First-principles data

According to r2SCAN+rVV10, HfO2:Lu (Pca2₁, 6.25% cation-site substitution, 1.56% of O sites vacant for charge balance) ((111) thin film, in-plane biaxial strain +2%, one Hf30Lu2O63 quasirandom supercell, homogeneous ferroelectric switching along the Pbcm path in which O²⁻ penetrates the cation planes) (remark: not checked against measurements) has a switching barrier E_b of 179.4 meV per formula unit, a ΔE between final and initial polarization states, E_final − E_initial, with dopants kept on their original sites of -3.3 meV per formula unit, a spontaneous polarisation along c, taken as half the switched charge of 70.3 μC/cm2 and a P_s (⊥ film plane) of 40.0 μC/cm2.

At the DD-r2SCAN level, a vacancy of O next to a vacancy of Si in Si2N2O (Cmc21) (in its lowest form at each charge) (remark: not checked against measurements) shows a P_min (q = -2, E_F at VBM), lowest principal value of the elastic dipole tensor P_ij (P > 0 for expansion) of 4.4 eV, a P_2 (principal elastic dipole components ordered P_1 ≤ P_2 ≤ P_3, positive = expansive), q = -2, E_F = E_VBM of 11.4 eV and a largest principal value of the elastic dipole tensor in charge state -2 with the Fermi level at the VBM (positive for lattice expansion) of 12.8 eV.

According to PBEsol ΔSCF on HSE06 geometries, an N atom (bonded to 2 Si at 1.72 to 1.77 Å and 1 Ga at 1.96 Å; 0.0 Å from the defect's centre; 1.3 Å into the amorphous Si3N4 from the interface at the metal face (0001) of Al0.25Ga0.75N) at an N dangling bond (backed by two Si and one Ga) (charge -1; 1.3 Å into the amorphous Si3N4 from the interface at the metal face (0001) of Al0.25Ga0.75N) in a stack of Si3N4 on the polar faces of Al0.25Ga0.75N (remark: atoms' shifts narrowly missed their lab check; one small model of the interface) has a N 1s core-level shift relative to the same atom in the defect-free structure of -1.93 eV, an initial-state term of ΔE_B(N 1s) relative to the same atom in the defect-free model of -1.72 eV and a N 1s ΔBE, final-state part (with defect minus without, same atom) of -0.21 eV.

According to HSE06, V_O with 2 added H near the a-SiO2/a-InGaZnO4 interface (distance from interface 2 into the amorphous SiO2: 5.6 Å) (remark: one site in one model; the passivant doesn't stay bonded at the defect; its depth differs with its charge) has a total spin magnetic moment (q = +4) of 0.00 μB.

According to binary-encounter-Bethe (BEB) theory on G0W0 levels//ωB97X-D3(BJ), gaseous AlMeCl (name: chloro(methyl)aluminium) (remark: not checked against measurements) has an electron-impact total ionization cross section (TICS) at 70 eV of 10.1 Å², an electron-impact total ionization cross section (TICS) at 100 eV of 9.49 Å², an electron-impact total ionization cross section (TICS) at 200 eV of 7.12 Å², an electron-impact total ionization cross section (TICS) at 500 eV of 3.99 Å² and an electron-impact total ionization cross section (TICS) at 1000 eV of 2.37 Å².

According to r2SCAN, B on Si's site next to N on O's site in HfSiO4 (I41/amd) (in its lowest form at each charge) (remark: the supercell may bias an open shell's anisotropy; not checked against measurements) has a strain derivative of the defect formation energy, dE_f/dε, for biaxial tension in the (001) plane, q = -1, E_F at the VBM of 43 meV/%, a dE_f/dε for uniaxial stress ∥ [100] (ε > 0 in tension, q = -1, E_F = E_VBM, min. over orientations) of -2 meV/% and a max. dE_f/dε over orientations (uniaxial stress ∥ [100], tensile ε > 0, q = -1, E_F = E_VBM) of 43 meV/%.

At the r2SCAN level, oxygen interstitial near the heterointerface of an amorphous HfO2 film on amorphous InGaZn4O7 (interface 2, 1.6 Å deep in a-HfO2, charge +2 bonded to 1 O, charge -2 bonded to 1 Hf + 1 In + 2 Zn) (remark: one site in one model; the defect moves or rebonds away from this site; its depth differs with its charge; the same calculation in HSE06 missed its lab check) shows a thermodynamic charge-state transition energy (+1/-1) measured from the valence band top of amorphous InGaZn4O7 of 1.17 eV.

At the r2SCAN level, P incorporated on the Se sublattice (PSe) in 2H-tungsten diselenide (2H polytype, at the measured lattice, charge -1, C3v symmetry, local vibrational mode: the 2nd highest of 2, 2-fold degenerate) shows a harmonic wavenumber ν̃ of 342 cm-1 and a harmonic vibrational wavenumber (fewer displacements, as in the comparison of functionals) of 344 cm-1.

At the r2SCAN level, a Ge dangling bond (backed by two Si and one Ge) near the interface of SiO2 on relaxed Si0.25Ge0.75(001) (1.4 Å into the Si0.25Ge0.75 from interface 1, total charge 0, reaction: Ge• + NH3 → Ge-NH2 + H) (remark: one path at one site in one model; the released atom ends up bonded, not free; an end point may not be fully relaxed; not checked against measurements) shows a TS energy referenced to the separated reactants, neutral dangling bond and gas-phase NH3 of 1.69 eV.

According to HSE06, interstitial O near the interface of SiO2 on the polar faces of 4H-SiC (2.2 Å into the 4H-SiC from interface 2, the C face, (000-1), of 4H-SiC against SiO2, bonded to 3 Si at charge +2, bonded to 1 C + 2 Si at charge -2) (remark: one site in one model; shallow levels aren't counted; includes a wider rearrangement of the stack; involves a charge that breaks a bond of the interface's own; the defect moves or rebonds away from this site; its depth differs with its charge) has a thermodynamically stable charge state with E_F at the 4H-SiC valence band maximum of 2 e and a lowest-formation-energy charge state at the 4H-SiC conduction band minimum of -2 e.

At the r2SCAN level, platinum dialuminide (Fm-3m) (CaF2 prototype, tensile axis ∥ [210], all other σ_ij = 0) shows a ρv² of the slowest elastic wave at 7.5% elongation of 5.5 GPa.

At the r2SCAN with half a core hole level, an O atom (neighbours Ga at 1.88 Å (which has 4 O), Ga at 1.93 Å (4 O), In at 2.12 Å (6 O); 2.1 Å from the defect) at an O vacancy (charge +2; the missing O was bonded to 3 In and 1 Ga; nearest metals Ga at 2.3 Å, In at 2.3 Å, In at 2.4 Å, In at 2.7 Å and Ga at 2.9 Å) in amorphous In-Ga oxide (In:Ga = 1:2) (1 eV broadening, energy scale calibrated to ZnO's measured peak) (remark: not checked against measurements; a learned potential made the glass) shows a peak absorption cross section at the oxygen K edge (1st peak out of 2) of 1.19 Mb and an O K-edge XANES peak height (absolute cross section, 2nd of 2 peaks) of 0.99 Mb.